DFT results

| compound | space group | case | method | result |
|---|---|---|---|---|
| monoclinic AuCl3 | No. 14 | at 8 GPa | r2SCAN+D3(BJ) | theoretical minimum direct band gap 1.329 eV |
| SrCaSnPbTe4 | P2/m | +2% uniaxial strain along [010] | GGA-PBEsol | volume 33.6 Å³ per atom |